{"compound": "tetragonal Fe1 Mn1", "space_group": "P4/mmm", "system": "(110) surface, 3.4 Å film", "method": "DFT-PBE", "remark": "doubtful", "WF [eV]": 4.62}
{"compound": "MnPtSb", "space_group": "F-43m", "system": "(110) surface, 6.6 Å film", "method": "DFT (LDA)", "WF [eV]": 4.67}
{"compound": "rhombohedral Al4 Hg1 Ni1", "space_group": "R-3m", "system": "(11-20) surface, 8.3 Å film", "method": "DFT-PBEsol", "WF [eV]": 4.46}
{"compound": "tetragonal SnP", "system": "(110) surface, 8.1 Å film", "method": "DFT-PBEsol", "WF [eV]": 4.41}
{"compound": "cubic Cu", "space_group": "Fm-3m", "system": "(111) surface, 12.3 Å film", "method": "DFT-PBEsol", "WF [eV]": 5.02, "measured": "work function = 4.94 eV (fcc, single crystal, (111) face, photoemission)"}
{"compound": "orthorhombic Ge3 Pb1 Si2", "space_group": "Imm2", "system": "(010) surface, 12.2 Å film", "method": "DFT-PBE", "WF [eV]": 4.43}
{"compound": "NbMo2", "space_group": "Fmmm", "system": "(100) surface, 7.9 Å film", "method": "DFT-r2SCAN", "WF [eV]": 3.96}
{"compound": "Cu2Al3", "space_group": "P-3m1", "system": "(10-10) surface, 3.6 Å film", "method": "DFT-PBEsol", "WF [eV]": 4.21}
{"compound": "monoclinic Ge1 Mo1 Si1", "space_group": "P2₁/m", "system": "(010) surface, 5.1 Å film", "method": "DFT-PBE", "WF [eV]": 4.57}
{"compound": "MnP-type NiSi", "space_group": "Pnma", "system": "(001) surface, 11.1 Å film", "method": "DFT-PBE", "WF [eV]": 4.34, "measured": "NiSi (Pnma): work function = 4.84 eV (approximate value)"}
{"compound": "HfTiTaN3", "space_group": "P3m1", "system": "(11-20) surface, 7.7 Å film", "method": "DFT-PBE", "WF [eV]": 3.07}
{"compound": "tetragonal As1 Co1 Li1", "space_group": "P4/nmm", "system": "(100) surface, 9.4 Å film", "method": "DFT-PBE", "WF [eV]": 4.20}
{"compound": "orthorhombic Al2 Mg1", "space_group": "Cmmm", "system": "(010) surface, 18.9 Å film", "method": "DFT-r2SCAN", "WF [eV]": 3.84}
{"compound": "Mo1 Nb1 S3 Se1", "system": "Cl_{S} defect (site 1 of 3) in a sheet, 16.7% Cl", "method": "DFT-PBE", "WF [eV]": 5.53}
{"compound": "Si2 Ti1", "system": "(001) film, about 11 Å thick, with Hf for the outermost Ti", "method": "DFT-PBE", "WF [eV]": 3.52}
{"compound": "2H-NbS2", "space_group": "P63/mmc", "system": "sheet, 3 layers", "method": "PBE+D3(BJ)", "WF [eV]": 6.08}